Computed values

DFT-PBEsol gives Mg5S4Te (space group I-4m2) (-1% (001) biaxial strain) an energy difference ΔE with respect to the unstrained lattice of 0.620 meV/atom and an avg. in-plane stress (+ = tension) of -0.414 GPa.

PET-OMAD-S (machine-learned potential) gives SrMo2Si2C (space group P4/mmm) ([100], [001] shear strain component = +1.2%) an energy difference ΔE with respect to the unstrained lattice of 0.652 meV/atom and a shear component of the stress tensor of 1.048 GPa.

SG4 predicts that ZnTe (space group F-43m) (+2.4% uniaxial strain along [110], other dimensions held) has an energy difference ΔE with respect to the unstrained lattice of 3.885 meV/atom and a stress along the uniaxial loading direction (positive for tension) of 1.962 GPa.

r2SCAN+rVV10+SOC predicts that CdHg2ZnTe4 (space group P-4m2) (-2% (110) biaxial strain) has an energy difference ΔE with respect to the unstrained lattice of 3.825 meV/atom and an avg. in-plane stress (+ = tension) of -0.952 GPa.

PET-OMat-S (machine-learned potential) gives In4GaP2Sb3 (space group R3m) ((0001) biaxial strain, ε_∥ = +2.4%, ε_⊥ = 0) an energy difference ΔE with respect to the unstrained lattice of 10.71 meV/atom and an avg. in-plane stress (+ = tension) of 2.195 GPa.

DFT-r2SCAN gives Ba3Sc2Cu2O5S2 (space group I4/mmm) (-1.5% strain applied along the [001] axis) an energy difference ΔE with respect to the unstrained lattice of 0.900 meV/atom and a stress along the uniaxial loading direction (positive for tension) of -1.151 GPa.

DFT-PBEsol predicts that B5P3AsSb (space group R3m) ([1-100], [0001] shear strain component = +5.4%) has an energy difference ΔE with respect to the unstrained lattice of 13.13 meV/atom and a shear component of the stress tensor of 5.695 GPa.

DFT-r2SCAN predicts that Li2GeMoN4 (space group I-4) (+2% (001) biaxial strain) has an energy difference ΔE with respect to the unstrained lattice of 2.982 meV/atom and an avg. in-plane stress (+ = tension) of 1.971 GPa.

PET-OMat-S (machine-learned potential) predicts that TlSbF6 (space group R-3m) (+3% shear strain between [1-100] and [11-20]) has an energy difference ΔE with respect to the unstrained lattice of -0.816 meV/atom and a shear component of the stress tensor of 0.122 GPa.

DFT-PBEsol predicts that InGa5P5Sb (space group P3m1) (+2.4% (0001) biaxial strain) has an energy difference ΔE with respect to the unstrained lattice of 12.54 meV/atom and an avg. in-plane stress (+ = tension) of 3.607 GPa.

r2SCAN+rVV10 predicts that ThCdNAs (space group R-3m) (+1.5% strain applied along the [11-20] axis) has an energy difference ΔE with respect to the unstrained lattice of 1.816 meV/atom and a stress along the uniaxial loading direction (positive for tension) of 1.873 GPa.

PET-OMAD-S (machine-learned potential) predicts that SnPbGe4S2Te4 (space group Cm) ((001) biaxial strain, ε_∥ = +3%, ε_⊥ = 0) has an energy difference ΔE with respect to the unstrained lattice of 11.62 meV/atom and an avg. in-plane stress (+ = tension) of 2.215 GPa.